Simulation summary

* the reaction Ti(CH3CH(CH3)O)2(NH2)* → Ti(CH3CH(CH3)O)2(NH)* + H* on N/Ti-terminated TiN(100): harmonic transition-state theory on optB88-vdW//rev-vdW-DF2 (remark: the same calculation in rev-vdW-DF2 missed its lab check on barriers) 200 °C forward rate constant, log10(k/s⁻¹) 4.5, 300 °C forward rate constant, log10(k/s⁻¹) 6.0, 400 °C forward rate constant, log10(k/s⁻¹) 7.1, log10 of the reverse reaction rate per site in s⁻¹ at unit coverages and 300 °C 7.7
* surface reaction cyclo[CH2CH2CH2CH2CH2CH](ads) → cyclo[CH2CH2CH2CH2CHCH](ads) + H(ads) on tetragonal MoSi2(112) (Si termination): harmonic transition-state theory on RPBE//rev-vdW-DF2 200 °C forward rate constant, log10(k/s⁻¹) -5.1, 300 °C forward rate constant, log10(k/s⁻¹) -1.9, 400 °C forward rate constant, log10(k/s⁻¹) 0.4, log10 of the reverse reaction rate per site in s⁻¹ at unit coverages and 300 °C 0.9
* Ta(NH3)Cl4* → Ta(HCl)(NH2)Cl3* on the N-terminated ε-TaN(10-11) surface: harmonic transition-state theory on RPBE//rev-vdW-DF2 (remark: only an estimate, as no saddle converged; further bonds break past the saddle) 200 °C forward rate constant, log10(k/s⁻¹) -2.9, 300 °C forward rate constant, log10(k/s⁻¹) 0.1, 400 °C forward rate constant, log10(k/s⁻¹) 2.2, log10(k_rev/s⁻¹) at 300 °C 6.7
* surface reaction cyclo[CH(SiCl3)CHCHCHCH](ads) → Cp(ads) + SiCl3(ads) on Si-terminated C49-TiSi2(021) (a < c < b setting): harmonic transition-state theory on rev-vdW-DF2 (remark: this method missed its lab check on barriers; a much lower path may exist; DFT didn't follow the whole path) 200 °C forward rate constant, log10(k/s⁻¹) -0.3, 300 °C forward rate constant, log10(k/s⁻¹) 2.2, 400 °C forward rate constant, log10(k/s⁻¹) 3.9, log10 of the reverse reaction rate per site in s⁻¹ at unit coverages and 300 °C -0.9, log10 of the reaction probability per incident gas molecule at 300 °C -6.9